HISS gives Ir₄ScTi₂V₂Y in C222 (-3% (001) biaxial strain) a density of states within about 0.2 eV of the Fermi level of 0.394 states/eV per atom, an energy relative to the unstrained cell of 29.74 meV/atom and a mean in-plane stress, positive in tension of -8.904 GPa.

HSE06 gives silicon carbide in P2₁/m (2.5 GPa) a density of states within about 0.2 eV of the Fermi level of 0.119 states/eV per atom.

revTPSS predicts that AlCr₄W in F4̄3m has a density of states within about 0.2 eV of the Fermi level of 0.564 states/eV per atom.

mBEEF gives Ti3InO in Cmcm a density of states within about 0.2 eV of the Fermi level of 0.580 states/eV per atom.

EV93 gives CoMn₃ in P6₃/mmc (2 GPa) a density of states within about 0.2 eV of the Fermi level of 1.141 states/eV per atom.

TM gives Hf₂Ni₃Y₂ in R3̄m (in the Y₂Hf₂Ir₃ lattice) a density of states within about 0.2 eV of the Fermi level of 0.745 states/eV per atom.

r2SCAN predicts that HfNb₂P in Cmcm (+4.5% (001) biaxial strain) has a density of states within about 0.2 eV of the Fermi level of 0.419 states/eV per atom, an energy relative to the unstrained cell of 60.98 meV/atom and a mean in-plane stress, positive in tension of 11.83 GPa.

PBEsol+SOC predicts that CeZnCd in P-62m has a density of states within about 0.2 eV of the Fermi level of 3.064 states/eV per atom, a largest spin moment on one atom of 0.416 μB and a largest orbital moment on one atom, in size of 0.464 μB.

rev-vdW-DF2 gives C₂Ge₃Hf₂Si₃ in R3m a density of states within about 0.2 eV of the Fermi level of 0.512 states/eV per atom.

r2SCAN predicts that CSc₆Sn₂ in P3̄m1 (in the Sc₆Sn₂O lattice) (remark: doubtful: the average over energy may be far from the value at the Fermi level itself, and can even change the other way) has a density of states within about 0.2 eV of the Fermi level of 1.154 states/eV per atom.

r2SCAN gives CSiTa₃ in Cmcm a density of states within about 0.2 eV of the Fermi level of 0.402 states/eV per atom.

AM05+SOC predicts that MoP₂V in P6₃/mmc (in the MnMoP₂ lattice) has a density of states within about 0.2 eV of the Fermi level of 0.598 states/eV per atom.

HSE12s gives LaSi₂Zn₂ in P4/mmm a density of states within about 0.2 eV of the Fermi level of 0.241 states/eV per atom.

optB88-vdW predicts that CaCuFeGe₂ in I4̄m2 (remark: not the ground state) has a density of states within about 0.2 eV of the Fermi level of 0.711 states/eV per atom, a spin polarisation near the Fermi level of -27.92 % and a largest spin moment on one atom of 1.866 μB.

r2SCAN predicts that MoN₃Ti₂ in Immm (3 GPa) has a density of states within about 0.2 eV of the Fermi level of 0.411 states/eV per atom.

LDA predicts that Co₂Ni₂PdPt₅ in P2/m (+2% [100] uniaxial strain) has a density of states within about 0.2 eV of the Fermi level of 1.320 states/eV per atom, a spin polarisation near the Fermi level of -45.00 % and a largest spin moment on one atom of 1.846 μB.

WC gives Cu₃Ir₂Mo₃ in R32 a density of states within about 0.2 eV of the Fermi level of 0.718 states/eV per atom.

LDA predicts that Au3Sn4 in R-3m has a density of states within about 0.2 eV of the Fermi level of 0.424 states/eV per atom.

PBEsol gives Re₃Ta₅ in P4/mmm a density of states within about 0.2 eV of the Fermi level of 0.326 states/eV per atom, a shear modulus (Hill average) of 137.4 GPa, a Young's modulus (Hill average) of 353.4 GPa, an elastic constant C11 of 482.6 GPa, an elastic constant C12 of 171.4 GPa and an elastic constant C13 of 183.3 GPa.

r2SCAN gives BrCl₅Tl₂V in I4mm (remark: doubtful: the average over energy may be far from the value at the Fermi level itself, and can even change the other way) a density of states within about 0.2 eV of the Fermi level of 0.504 states/eV per atom.

PBEsol gives cubic Laves phase Co₂Ta a density of states within about 0.2 eV of the Fermi level of 1.410 states/eV per atom, a spin polarisation near the Fermi level of -16.42 % and a largest spin moment on one atom of 0.292 μB.

PBEsol gives CoPd₅ in R32 (3 GPa) a density of states within about 0.2 eV of the Fermi level of 1.335 states/eV per atom, a spin polarisation near the Fermi level of -65.07 %, a largest spin moment on one atom of 2.148 μB, a magnetocrystalline anisotropy (positive for an easy axis) of -0.080 meV/atom, a magnetocrystalline anisotropy per volume (positive for an easy axis) of -0.928 MJ/m³ and an orbital moment of the most magnetic element of 0.118 μB.

SOGGA predicts that CoGe₃Hf₂Pd₃ in Amm2 has a density of states within about 0.2 eV of the Fermi level of 0.579 states/eV per atom.

PBEsol predicts that purple plague (AuAl₂) in Fm3̄m has a density of states within about 0.2 eV of the Fermi level of 0.303 states/eV per atom and a mean Fermi velocity of 10.98 10⁵ m/s.

LDA predicts that CuSr in P6₃/mmc has a density of states within about 0.2 eV of the Fermi level of 0.578 states/eV per atom.

HSE06 gives C₃SiTiW in P3m1 a density of states within about 0.2 eV of the Fermi level of 0.285 states/eV per atom.

PBEsol gives NiAu in R-3m a density of states within about 0.2 eV of the Fermi level of 1.310 states/eV per atom, a mean Fermi velocity of 2.887 10⁵ m/s, a spin polarisation near the Fermi level of -67.77 % and a largest spin moment on one atom of 0.473 μB.

LDA gives Zr2I4BrCl in Pm (at 3 GPa) a density of states within about 0.2 eV of the Fermi level of 0.439 states/eV per atom.

PBEsol gives Mo₇Ti in Cmmm (-3% (100) biaxial strain) a density of states within about 0.2 eV of the Fermi level of 0.687 states/eV per atom, an energy relative to the unstrained cell of 43.91 meV/atom and a mean in-plane stress, positive in tension of -15.24 GPa.

LAK gives Sn2SiPTe2 in P-4m2 a density of states within about 0.2 eV of the Fermi level of 0.480 states/eV per atom.

PBEsol+SOC predicts that Re₅V₃ in P4/mmm has a density of states within about 0.2 eV of the Fermi level of 0.814 states/eV per atom.

BEEF-vdW gives Co₂IrNb₂Ru₃ in Pmm2 (10 GPa) a density of states within about 0.2 eV of the Fermi level of 0.994 states/eV per atom.